Calculated properties

Crystal; Symmetry; Theory; Hole mass (in the ab plane) [m_e]; Hole mass (along c) [m_e]
InVI2F; P4/mmm, No. 123; r2SCAN+U+rVV10; 0.37; 0.42